transition-state theory on HSE06-D3(BJ)//r2SCAN+rVV10 with a ωB97M-V cluster correction run on Si(110) surface with its remaining dangling bonds terminated by H, reaction Si2H6(g) → SiH3* + SiH3* (dissociative adsorption; SiH3 goes to the Ge atom and SiH3 to the Si atom) at two bonded surface atoms (bare Si and bare Ge), 1.25 nm² slab cell (remark: r2SCAN+rVV10 missed its lab check on barriers) finished: log10 of the rate coefficient in s⁻¹ for crossing the barrier out of the adsorbed state at 800 °C = 8.8, log10 of the rate coefficient in s⁻¹ for crossing the barrier out of the adsorbed state at 1000 °C = 9.3
r2SCAN on HSE06 geometries run on ferroelectric orthorhombic hafnium oxide, nearest-neighbor V(Hf)–V(O) pair, charge -1, spin 1/2, on the O site with 3 Hf at a mean 2.10 Å, about C1 symmetry, nucleus: Hf with 7 O at 2.08 to 2.23 Å, 2.08 Å from the atom with the most spin (remark: this charge is never the stable one; the electron may be partly the host's own; the isotropic part lacks core polarization) finished: ¹⁷⁷Hf Fermi contact hyperfine interaction = -17.1 MHz, ¹⁷⁷Hf anisotropic hyperfine parameter b (A∥ = a + 2b) = -0.81 MHz
r2SCAN with HSE06 band edges run on lead zirconate (PbZrO₃) (Pbam, No. 55), point defect Ca(Zr), at the chemical-potential limit giving the lowest formation energy, Δμ(Ca) = -5.67 eV, Δμ(Zr) = -9.04 eV (elemental references) (remark: not checked against measurements) finished: defect formation energy at the valence band maximum (q = -2) = 3.65 eV, formation energy (E_F = E_g/2) = -0.20 eV
CCSD(T)//ωB97X-D3(BJ) run on gaseous GeCl(OEt), name: chloro(ethoxo)germanium (remark: not checked against measurements) finished: vertical ionization energy = 10.27 eV, adiabatic ionization energy = 9.59 eV, vertical electron affinity EA_v = 0.44 eV, EA_ad = 0.78 eV, vertical electron detachment energy of the anion = 1.24 eV
optB88-vdW//rev-vdW-DF2 run on MoO₂(C₂H₅)I* + H* → MoO₂I* + C₂H₆* step on the (110) surface of Mo (remark: this method puts whole depositions too far uphill; a bond is so stretched that an adsorbate may be little more than its pieces) finished: reaction energy E_rxn, non-interacting separate adsorbates = 0.15 eV
a collision-limit estimate on ωB97M-V//PBE0-D3(BJ) run on gas-phase reaction TaCl5(NMe3) → TaCl5 + NMe3 (remark: not checked against measurements) finished: common logarithm of an upper bound on the high-pressure-limit rate constant in s⁻¹ at 200 °C = 7.1, common logarithm of an upper bound on the high-pressure-limit rate constant in s⁻¹ at 300 °C = 9.1, common logarithm of an upper bound on the high-pressure-limit rate constant in s⁻¹ at 400 °C = 10.4
LAK on r2SCAN geometries run on amorphous In-Zn oxide (In:Zn = 2:1), O atom (bonded to 3 In and 1 Zn; 2.18 Å from the defect) at interstitial H (charge -1; as a hydroxyl; nearest metals Zn at 2.6 Å, In at 2.7 Å, In at 2.8 Å, Zn at 2.9 Å and In at 3.1 Å) (remark: such values missed their lab check; a learned potential made the glass; it may ionize in a larger cell; metals trap two of the electrons, and in HSE06 such forms are almost never as stable as charge +1) finished: ¹⁷O quadrupolar coupling constant C_Q = 3.63 MHz
ωB97M-V//ωB97X-D3(BJ) run on gas-phase oxidative addition of SiH₂Cl₂ to Ru(CH₂CHCHCH₂)(CO)₂ to form RuH(CH₂CHCHCH₂)(SiHCl₂)(CO)₂ (remark: this method missed its lab check on transition metals' reaction enthalpies; a species has a lower, rearranged form; the path may end in a higher isomer of the product) finished: ΔH_r(T = 298 K) = -127.2 kJ mol⁻¹, ΔG_r at 1 bar and 100 °C = -57.2 kJ mol⁻¹, ΔG_r at 1 bar and 200 °C = -37.9 kJ mol⁻¹, ΔG_r at 1 bar and 300 °C = -18.7 kJ mol⁻¹, ΔG_r at 1 bar and 400 °C = 0.3 kJ mol⁻¹
ωB97M-V//r2SCAN+rVV10 run on HfF₄ (100) surface, reaction Hf* + PEt3(g) → Hf(PEt3)* at a top Hf atom (originally bonded to 6 F), lateral cell area of 1.52 nm² (remark: not checked against measurements) finished: reaction energy of ligand uptake = -2.00 eV
RPBE-D3//r2SCAN+rVV10 run on aniline adsorbed on AlN(0001), with NH2 on three in four of the top Al atoms and NH3 on the rest, molecular adsorption, coverage 1.00 nm⁻² (remark: not checked against measurements; the slab has an unscreened polarization field) finished: adsorption energy, negative when adsorption is favourable = -0.66 eV
r2SCAN+rVV10 run on regular As-As bond near the Al₂O₃/As-terminated GaAs(001) interface, 1.0 Å into the GaAs from interface 1, the upper As-terminated (001) face of GaAs against Al2O3, total charge 0, reaction: As-As + H2O → As-OH + H-As (remark: one path at one site in one model; an end point may not be fully relaxed; more than one step, with one saddle converged; not checked against measurements) finished: transition-state energy relative to the isolated neutral site and gas-phase H₂O = 0.97 eV
rev-vdW-DF2 run on elementary step SiH₄* + Cl* → SiH₃* + HCl* on C49-phase TiSi₂(021) with Si termination (axis order a < c < b) (remark: this method missed its lab check; DFT didn't follow the whole path) finished: E_a relative to separately adsorbed reactants = 0.98 eV
HSE06 on r2SCAN geometries run on InGaZnO₄ in the amorphous state, In atom (bonded to 5 O and 1 H; to 5 O without the defect; 1.87 Å from the defect) at an O vacancy holding one H (charge -1; as H on metal; the missing O was bonded to 3 In; nearest metals In at 1.9 Å, In at 2.0 Å, In at 2.2 Å, Zn at 3.0 Å and In at 3.1 Å) (remark: such values missed their lab check, which had only other elements; a learned potential made the glass; it may ionize in a larger cell; metals trap two of the electrons, and in HSE06 such forms are almost never as stable as charge +1) finished: ¹¹⁵In quadrupolar coupling constant C_Q = -263 MHz
r2SCAN+rVV10 run on SrTiO₃ in the amorphous state, reaction Sr-O + H2O → Sr-OH + H-O of one molecule with one Sr-O bond, single typical site, bond length 2.59 Å, first shell of target Sr: 7 O, of leaving O: 1 Ti and 3 Sr, angles to the bond at O: 106°, 110°, 118° (remark: a learned potential made the glass; other bonds change too; the attacked bond doesn't fully break) finished: change in zero-point energy from the isolated gas molecule and empty glass to the transition state = 0.00 eV, ΔZPE of reaction (vs. free molecule + bare glass) = 0.11 eV
PBE0-D3(BJ) run on gas-phase reaction GaCp + H2O → Ga(OH) + CpH (remark: not checked against measurements; the barrier from the reactants' complex may be much higher) finished: H_TS − ΣH(separated reactants) at 298 K, one step = 61.1 kJ mol⁻¹, Eyring activation entropy of one step at 298 K and 1 bar, with separated reactants as reference = -130 J/(mol K)
r2SCAN+rVV10 run on HfSiO₄ in the amorphous state, reaction Hf-O + HCl → Hf-Cl + H-O of one molecule with one Hf-O bond, for one 2.11 Å Hf–O linkage taken as typical, its attacked Hf having 6 bonds to O and its outgoing O having 1 to Si and 2 to Hf, at 92° and 135° to the linkage (remark: this method missed its lab check on reaction energies; a learned potential made the glass; other bonds change too; the search is unsure in glasses with a metal; the attacked bond doesn't fully break) finished: Gibbs free energy of reaction at 25 °C with each gas at 1 bar = 1.35 eV, Gibbs free energy of reaction at 400 °C with each gas at 1 bar = 1.97 eV, Gibbs free energy of reaction at 900 °C with each gas at 1 bar = 2.77 eV
HSE06 hybrid DFT run on Al₇BN₈ (Cm, No. 8), point defect Ge(B), chemically ordered alloy (remark: the host's gap may be too narrow; this method missed its lab check) finished: (+/-) charge transition level above the VBM = 3.93 eV, (+/-) charge transition level below the CBM = 1.13 eV
rev-vdW-DF2//r2SCAN+rVV10 run on clean Ru(0001), reaction HfCp(NMe2)3 → C11H22HfN3* + H* (by C-H scission; HfCp(NMe2)3 = (cyclopentadienyl)tris(dimethylamido)hafnium) at a full inhibitor layer of HCOOH (bound by HCOOH → CHO2* + ½ H2; 7.6 per nm²), less one molecule per cell,, lateral cell area: 1.57 nm² (remark: not checked against measurements; a product has no bond to the surface, and might desorb; the inhibitors move aside, over an unknown barrier) finished: reaction energy from the separated reactants to the adsorbed products = -0.01 eV
HSE06 band edges on the r2SCAN+rVV10 line-up run on Al(111)/wz-Ga₀.₆₇Sc₀.₃₃N(0001)/Al(111) heterostructure under short-circuit conditions, 8 cation planes thick, ordered alloy with zigzag chains of the rarer cation, fcc Al strained to fit the film, single domain (remark: this method missed its lab check; an electrode reconstructed; an interface reacted) finished: electron Schottky barrier height with polarization pointing away from the interface = 1.51 eV, electron injection barrier at the electrode to which the polarization points = 1.78 eV, hole SBH at the interface on the tail side of the polarization vector = 2.81 eV, hole barrier Φ_h at the interface with positive bound polarization charge = 2.53 eV
HSE06-D3//r2SCAN+rVV10 run on GaMe3 adsorbed on Si(100)-(2×1), with one Cl on each dimer atom, molecular adsorption, coverage 0.85 nm⁻² (remark: not checked against measurements; at best metastable, as a reacted form is lower in r2SCAN+rVV10) finished: adsorption energy, negative when adsorption is favourable = -0.41 eV
rev-vdW-DF2 on r2SCAN+rVV10 geometries run on amorphous Si₂₈B₆P₄O₇₅ (BPSG, 3 B : 2 P : 14 Si), reaction P-O + NH3 → P-NH2 + H-O of one molecule with one P-O bond, lowest identified by screening such bonds (remark: the same calculation in r2SCAN+rVV10 missed its lab check on reaction energies; the glass is a bond-switching model) finished: reaction energy ΔE referenced to the isolated molecule and the bare glass, negative if favorable = -0.57 eV
r2SCAN meta-GGA run on antipolar orthorhombic (Pbca) HfO2 with Sr on 6.25% of the cation sites and compensating vacancies on 3.12% of the O sites, with the dopants filling adjacent cation planes in turn, normal to the polar phase's b axis, variable-cell relaxation to zero stress, Hf₃₀Sr₂O₆₂ supercell (remark: not checked against measurements) finished: energy above the polar orthorhombic phase (Pca2_1) = -21.5 meV per formula unit
r2SCAN meta-GGA run on amorphous InGaZnO_x (In/Ga/Zn molar ratio 2/1/2), In atom (bonded to 5 O; 2.68 Å from the defect) at interstitial H (charge -1; as a hydroxyl; nearest metals Zn at 2.6 Å, In at 2.7 Å, In at 2.7 Å, In at 2.8 Å and Zn at 3.0 Å) (remark: not checked against measurements; a learned potential made the glass; metals trap two of the electrons, and in HSE06 such forms are almost never as stable as charge +1; includes a lasting rearrangement of the glass; without the cell's charged background, about 0.2 eV higher per unit of positive charge; with the core hole its sign may differ) finished: In 1s binding energy shift in the initial-state approximation, relative to the In mean in the pristine film = 0.12 eV, In 1s binding energy shift in the initial-state approximation, relative to the same atom without the defect = 0.23 eV
r2SCAN+rVV10 run on polar orthorhombic (Pca21) Hf0.5Zr0.5O2 with Ge on 6.25% of the cation sites, clamped to the polar phase's (001) plane at 0% biaxial strain, in its own lowest orientation, one quasi-random Hf15Zr15Ge2O64 cell finished: effective coordination number (ECN) of Ge = 5.6, average bond length of Ge = 1.922 Å, effective coordination number (ECN) of Hf = 6.5, average bond length of Hf = 2.120 Å, effective coordination number (ECN) of Zr = 6.6, average bond length of Zr = 2.138 Å